Computed values

- amorphous SiO2 surface with 4.1 OH groups per nm², band of the O-H stretch of weakly hydrogen-bonded OH bonded to Si (one mode per cell) at the reacting site after the step O-H* + SiHCl3 → O-SiHCl2* + HCl, lateral cell size 1.5 nm²: r2SCAN+rVV10 (remark: one small patch, and a learned potential made the glass; the product may have lower forms) mean bond length ⟨r⟩ of the stretching bonds 0.966 Å, longitudinal Cartesian force constant between the bonded atoms 46.9 eV/Å², H···Cl hydrogen bond distance 2.34 Å
- Si(100)-(2×1):H,NH2 (one of each per dimer, NH2 at the same end of every dimer in a row), band of the Si-N stretch of NH2 bonded to Si (mixed with the motion of the slab's own bonds; 2 modes per cell) at the reacting site before the step N-H* + HfCl4 → N-HfCl3* + HCl, lateral cell size 1.2 nm²: PBEsol mean bond length ⟨r⟩ of the stretching bonds 1.751 Å
- adsorbate-free Ru(0001), band of the Ru-O stretch of O bonded to Mo and Ru (the lower in wavenumber of 2 such; one mode per cell) at the reacting site after the step MoO2Cl2 → MoO2Cl* + Cl*, lateral cell size 1.0 nm²: rev-vdW-DF2 (remark: the product may have lower forms) mean bond length ⟨r⟩ of the stretching bonds 2.087 Å
- Ge(100)-(2×1), with one H on each dimer atom, band of the antisymmetric Hf-N stretch of N bonded to two C and Hf (mixed with the rock of CH3 bonded to N; one mode per cell) at the reacting site after the step Ge-H* + Hf(NEtMe)4 → Ge-Hf(NEtMe)3* + HNEtMe, 1.3 nm² cell: PBEsol (remark: the product may have lower forms) mean bond length ⟨r⟩ of the stretching bonds 2.004 Å
- AlN(0001) with 0.75 ML NH2 and 0.25 ML NH3 on the top-layer Al atoms, band of the less bonded N-H stretch of hydrogen-bonded NH2 bonded to Al (3 modes per cell), lateral cell size 1.0 nm²: PBEsol (remark: the slab has an unscreened polarization field) mean bond length ⟨r⟩ of the stretching bonds 1.026 Å
- hydroxylated α-Al2O3(0001), with 15.3 bridging OH per nm², band of the Mo-F stretch of F bonded to Mo (2 modes per cell) at the reacting site before the step O-MoF5* + H2O → O-MoF4(OH)* + HF (earlier: MoF6 binds at O-H and loses F as HF), 1.4 nm² cell: r2SCAN+rVV10 mean bond length ⟨r⟩ of the stretching bonds 1.857 Å, longitudinal Cartesian force constant between the bonded atoms 22.3 eV/Å²
- bare β-Si3N4(0001), band of the antisymmetric C-H stretch of CH3 bonded to N (the higher in wavenumber of 2 such; 4 modes per cell) at the reacting site after the step Hf(NEtMe)4 → Hf(NEtMe)3* + NEtMe*, 1.5 nm² cell: PBEsol (remark: the product may have lower forms) mean bond length ⟨r⟩ of the stretching bonds 1.104 Å
- hydroxylated monoclinic HfO2(-111), with 2.3 terminal OH and 2.3 bridging OH per nm², band of the antisymmetric Hf-O stretch of O bonded to three Hf (mixed with the antisymmetric Hf-O stretch of O bonded to two Hf; one mode per cell) at the reacting site after the step O-H* + O-HfCl3* → (O)2HfCl2* + HCl (earlier: HfCl4 binds at O-H and loses Cl as HCl), 1.3 nm² cell: r2SCAN+rVV10 (remark: the product may have lower forms) mean bond length ⟨r⟩ of the stretching bonds 1.949 Å, longitudinal Cartesian force constant between the bonded atoms 19.4 eV/Å²